Simulation summary

interstitial H near the interface of amorphous HfO2 on amorphous In2O3 (6.8 Å into the amorphous In2O3 from interface 2, bonded to 1 O at charge +1, bonded to 2 In at charge -1) was studied in HISS (remark: one site in one model; one charge is only metastable; its depth differs with its charge; the same calculation in HSE06 missed its lab check), where its transition level above valence band of amorphous In2O3 (+1/-1) equals 4.46 eV.